- Si3Ge (P-4m2) with a substitutional Ga concentration of 1.9×10²⁰/cm³ (0.521% of Si lattice sites), ordered alloy, periodic neutral dopants, site beside 2 Si and 2 Ge, undoped r2SCAN lattice, site symmetry mm2, no SOC: LAK on r²SCAN geometries (remark: not checked against measurements; another form is close in energy, and other methods may prefer it) depth of the Fermi level below the VBM 0.100 eV, EC − EF 0.990 eV
- InP (F-43m) with Hg replacing 1.56% of the In atoms (3.1×10²⁰ cm⁻³), periodic dopant array, charge state q = 0, cell fixed to the undoped r2SCAN+rVV10 lattice, no SOC: r²SCAN (remark: not checked against measurements) E_VBM − EF (pristine host, rigid bands, equal hole concentration) 0.112 eV, rigid-band density of states at the Fermi level of the undoped host at the same hole concentration 4.2e+21 per eV per cm³
- F-43m phase of BAs with Be-for-B substitution at 6.25% of the B positions (doping level 2.3×10²¹ cm⁻³), regularly spaced neutral dopants, constrained to the pristine r2SCAN cell, no SO coupling: TASK on r²SCAN geometries (remark: not checked against measurements) Fermi level position below the valence band maximum of the undoped host at the same hole concentration with a jellium background 0.667 eV
- SiGe (F-43m) at 6.25% V occupancy of the Si site (1.5×10²¹ V atoms per cm³), ordered alloy, periodic dopants in charge state q = 0, undoped lattice parameters from r2SCAN, w/o SOC: r²SCAN (remark: not checked against measurements) Fermi level position below the valence band maximum of the undoped host at the same hole concentration with a jellium background 0.448 eV
- AlP (F-43m) with Zn on 1.56% of the Al sites (3.8×10²⁰ cm⁻³), periodic array of neutral dopants, at the undoped r2SCAN lattice, no spin-orbit coupling: LAK on r²SCAN geometries (remark: not checked against measurements) Fermi level position below the valence band maximum of the undoped host at the same hole concentration with a jellium background 0.080 eV
- GaAlAs2 (P-4m2) with a substitutional Zn concentration of 6.8×10²⁰/cm³ (6.25% of Ga lattice sites), ordered alloy, periodic dopants in charge state q = 0, undoped lattice parameters from r2SCAN, w/o SOC: r²SCAN (remark: not checked against measurements) Fermi level position below the valence band maximum of the undoped host at the same hole concentration with a jellium background 0.185 eV
- Ge (Fd-3m) with Zn on 3.12% of the Ge sites (1.4×10²¹ cm⁻³), periodic array of neutral dopants, at the undoped r2SCAN lattice, no spin-orbit coupling, conduction band edge taken at L: TASK on r²SCAN geometries (remark: not checked against measurements) E_VBM − EF (pristine host, rigid bands, equal hole concentration) 0.796 eV, rigid-band density of states at the Fermi level of the undoped host at the same hole concentration 6.4e+21 per eV per cm³
- F-43m phase of BP with Si-for-P substitution at 3.12% of the P positions (doping level 1.3×10²¹ cm⁻³), regularly spaced neutral dopants, constrained to the pristine r2SCAN cell, no SO coupling: r²SCAN (remark: not checked against measurements) Fermi level position below the valence band maximum of the undoped host at the same hole concentration with a jellium background 0.357 eV
- V-doped Ge (Fd-3m, 3.12 at.% substitutional V, 1.4×10²¹ cm⁻³), neutral dopants on a regular lattice, r2SCAN cell of the dopant-free crystal, SOC off, L valley used for the CBM: LAK on r²SCAN geometries (remark: not checked against measurements) Fermi level position below the valence band maximum of the undoped host at the same hole concentration with a jellium background 0.484 eV
- CdTe (F-43m) with Cu replacing 6.25% of the Cd atoms (9.0×10²⁰ cm⁻³), periodic dopant array, charge state q = 0, cell fixed to the undoped r2SCAN+rVV10 lattice, no SOC: TASK on r²SCAN geometries (remark: not checked against measurements) E_VBM − EF (pristine host, rigid bands, equal hole concentration) 0.199 eV, rigid-band density of states at the Fermi level of the undoped host at the same hole concentration 7.1e+21 per eV per cm³
- cubic BN (F-43m) with C on 3.12% of the N sites (2.7×10²¹ cm⁻³), periodic array of neutral dopants, at the undoped r2SCAN lattice, site symmetry -43m, no spin-orbit coupling: r²SCAN (remark: not checked against measurements; another form is close in energy, and other methods may prefer it) E_VBM − EF (pristine host, rigid bands, equal hole concentration) 0.320 eV, rigid-band density of states at the Fermi level of the undoped host at the same hole concentration 1.3e+22 per eV per cm³
- InSb (F-43m) with C replacing 6.25% of the Sb atoms (9.0×10²⁰ cm⁻³), periodic dopant array, charge state q = 0, cell fixed to the undoped r2SCAN+rVV10 lattice, no SOC: r²SCAN (remark: not checked against measurements) Fermi level position below the valence band maximum of the undoped host at the same hole concentration with a jellium background 0.305 eV
- Be-doped Ge (Fd-3m, 3.12 at.% substitutional Be, 1.4×10²¹ cm⁻³), neutral dopants on a regular lattice, r2SCAN cell of the dopant-free crystal, SOC off, L valley used for the CBM: r²SCAN (remark: not checked against measurements) depth of the Fermi level below the VBM 0.732 eV, EC − EF 1.137 eV
- GaSb (F-43m) with Zn replacing 1.56% of the Ga atoms (2.7×10²⁰ cm⁻³), periodic dopant array, charge state q = 0, cell fixed to the undoped r2SCAN+rVV10 lattice, no SOC: TASK on r²SCAN geometries (remark: not checked against measurements) E_VBM − EF (pristine host, rigid bands, equal hole concentration) 0.175 eV, rigid-band density of states at the Fermi level of the undoped host at the same hole concentration 2.5e+21 per eV per cm³
- 1.4×10²¹ cm⁻³ Be-doped GaAlAs2 (P-4m2 host, Al-site dopant fraction 12.5%), ordered alloy, periodic dopants in charge state q = 0, undoped lattice parameters from r2SCAN, w/o SOC: TASK on r²SCAN geometries (remark: not checked against measurements) E_VBM − EF (pristine host, rigid bands, equal hole concentration) 0.296 eV, rigid-band density of states at the Fermi level of the undoped host at the same hole concentration 7.4e+21 per eV per cm³
- AlP (F-43m) with Be on 3.12% of the Al sites (7.6×10²⁰ cm⁻³), periodic array of neutral dopants, at the undoped r2SCAN lattice, no spin-orbit coupling: r²SCAN (remark: not checked against measurements) E_VBM − EF (pristine host, rigid bands, equal hole concentration) 0.129 eV, rigid-band density of states at the Fermi level of the undoped host at the same hole concentration 8.5e+21 per eV per cm³
- BP (F-43m) with C on 1.56% of the P sites (6.7×10²⁰ cm⁻³), periodic array of neutral dopants, at the undoped r2SCAN lattice, no spin-orbit coupling: HSE06 on r²SCAN geometries (remark: not checked against measurements) depth of the Fermi level below the VBM 0.231 eV, EC − EF 2.155 eV
- GaP (F-43m) with Si on 3.12% of the P sites (7.7×10²⁰ cm⁻³), periodic array of neutral dopants, at the undoped r2SCAN lattice, no spin-orbit coupling: HSE06 on r²SCAN geometries (remark: not checked against measurements) Fermi level position below the valence band maximum of the undoped host at the same hole concentration with a jellium background 0.223 eV
- GaSb (F-43m) with C on 1.56% of the Sb sites (2.7×10²⁰ cm⁻³), periodic array of neutral dopants, at the undoped r2SCAN+rVV10 lattice, no spin-orbit coupling: LAK on r²SCAN geometries (remark: not checked against measurements) depth of the Fermi level below the VBM 0.155 eV, EC − EF 0.799 eV
- InAlP2 (P-4m2) with Zn on 12.5% of the In sites (1.4×10²¹ cm⁻³), ordered alloy, periodic array of neutral dopants, at the undoped r2SCAN lattice, no spin-orbit coupling: TASK on r²SCAN geometries (remark: not checked against measurements) depth of the Fermi level below the VBM 0.284 eV, EC − EF 2.853 eV
- ZnTe (F-43m) with As replacing 1.56% of the Te atoms (2.8×10²⁰ cm⁻³), periodic dopant array, charge state q = 0, cell fixed to the undoped r2SCAN+rVV10 lattice, no SOC: r²SCAN (remark: not checked against measurements) depth of the Fermi level below the VBM 0.098 eV, EC − EF 1.920 eV
- F-43m phase of SiGe with Cd-for-Si substitution at 6.25% of the Si positions (doping level 1.5×10²¹ cm⁻³), ordered alloy, periodic dopants in charge state q = 0, undoped lattice parameters from r2SCAN, w/o SOC: r²SCAN (remark: not checked against measurements) Fermi level position below the valence band maximum of the undoped host at the same hole concentration with a jellium background 0.668 eV
- InP (F-43m) with Ca replacing 3.12% of the In atoms (6.1×10²⁰ cm⁻³), periodic dopant array, charge state q = 0, cell fixed to the undoped r2SCAN+rVV10 lattice, no SOC: LAK on r²SCAN geometries (remark: not checked against measurements) depth of the Fermi level below the VBM 0.136 eV, EC − EF 1.783 eV
- GaP (F-43m) with Zn on 6.25% of the Ga sites (1.5×10²¹ cm⁻³), periodic array of neutral dopants, at the undoped r2SCAN lattice, no spin-orbit coupling: LAK on r²SCAN geometries (remark: not checked against measurements) Fermi level position below the valence band maximum of the undoped host at the same hole concentration with a jellium background 0.321 eV